Calculated properties

The point defect H_i in zinc-blende InP (charge 0, spin 1/2, about C3v symmetry, nucleus: H with 1 P at 1.46 Å, part of the defect, 4.48 Å from the atom with the most spin) was studied in HSE06 hybrid DFT (remark: this charge is never the stable one), where its principal ¹H hyperfine value (smallest in size) equals 231 MHz, its principal ¹H hyperfine value (middle in size) equals 231 MHz and its principal ¹H hyperfine value (largest in size) equals 233 MHz.